DFT results

With ωB97M-V//ωB97X-D3(BJ), we obtain for gaseous ZrCl2(NiPr2) (name: dichloro(diisopropylamido)zirconium) (remark: not checked against measurements) an adiabatic electron affinity (AEA) of 0.82 eV.

Calculations on gaseous MoCp(CO) (name: carbonyl(cyclopentadienyl)molybdenum) with B2GP-PLYP-D3(BJ)//ωB97X-D3(BJ) (remark: this method's mean absolute error is over its lab check's limit; a ground state's spin is unsure; spin-contaminated; this method's vertical and adiabatic electronic energies are in an impossible order, so at least one is poor) yield an adiabatic electron affinity (AEA) of 0.64 eV.